Simulation summary

formula & space group & system & functional & density of states within about 0.2 eV of the Fermi level [states/eV per atom] \\
\hline
CrCo & Pnma & at 20 GPa & PBEsol & 1.066 \\